First-principles data

crystal	system	functional	remark	result
bismuth solute at the Σ5 (210)[001] coincidence-site-lattice symmetric tilt boundary in bcc molybdenum	one segregated atom for every 0.89 nm² of boundary	PBEsol	only its sign in r2SCAN was checked against measurements	Rice-Wang strengthening energy per solute atom (positive = strengthening, negative = embrittling), solute in its most stable site on either fracture surface -3.29 eV
Co on a Ni site at the Σ5 (310)[001] symmetric tilt grain boundary of CaF2-type NiSi2	one segregated atom for every 0.92 nm² of boundary	PBEsol	not checked against measurements; the fracture surfaces are metastable; the cut leaves faces that lie above the crystal's plain ones	Rice-Wang strengthening energy per solute atom (positive = strengthening, negative = embrittling), solute in its most stable site on either fracture surface 0.33 eV
As at the coincidence interface of Cu(111) with bcc Ta(110)	one solute atom per 0.78 nm², matched at 14:10 surface cells, rotated by 10.2°, Ta strained by 3.1% and -2.7%	PBEsol	the same calculation in r2SCAN missed its lab check; an idealized interface, with no sites tried inside the Ta; the conductor would break within itself first	ΔW_sep per solute atom (Rice-Wang), solute on the Ta fracture surface, negative for embrittlement -1.63 eV
Ru in place of Si at the coincidence-lattice heterointerface of C54 TiSi2(001) and a graphene bilayer	area per solute 0.59 nm², surface cells matched 1:4, θ = 0.1°, ε_graphene = -2.8% and -3.4%, a < b < c convention	r2SCAN+rVV10	the same calculation in r2SCAN missed its lab check; an idealized interface, with no sites tried inside the graphene; may depend strongly on the coverage; the fracture surfaces are metastable	Rice-Wang embrittlement energy per solute atom, signed negative for embrittlers and positive for cohesion enhancers, solute ending up on the TiSi2 fracture surface -0.13 eV; solute-induced change in the work of separation per unit area, with the solute left on the TiSi2 fracture surface -0.04 J/m^2